Computed values

Compound  Space group  Method  Remark  Formation energy referenced to the R-3c phases of CdCO<sub>3</sub> and CoCO<sub>3</sub> [meV atom⁻¹]
CoCdC<sub>2</sub>O<sub>6</sub>  R-3  LDA+U  doubtful: it includes the strain energy of another functional's geometry  -5.511